zinc-blende AlAs (F-43m), +0.75% uniaxial strain along [111] by PBEsol → isotropic aggregate V_P 5.799 km/s, aggregate shear-wave velocity V_S 3.279 km/s, Debye temperature from elastic wave velocities 381.8 K; vs measured: unstrained AlAs (F-43m): longitudinal speed of sound = 5.7 km/s (approximate, derived from GaAs/AlAs superlattice line frequencies with elastic model, along growth axis, Raman folded acoustic phonons); unstrained AlAs (sphalerite, F-43m): Debye temperature = 417 K
2H-carborundum, +1% (10-10) biaxial strain by PBEsol → isotropic aggregate V_P 11.94 km/s, aggregate shear-wave velocity V_S 7.593 km/s, Debye temperature from elastic wave velocities 1134 K; vs measured: unstrained SiC (3C, F-43m): Debye temperature = 1200 K (300 K); unstrained SiC (phase not stated): longitudinal speed of sound = 12 km/s (ceramic, 298 K, hot-pressed), transverse speed of sound = 7.52 km/s (ceramic, 293 K, sintered)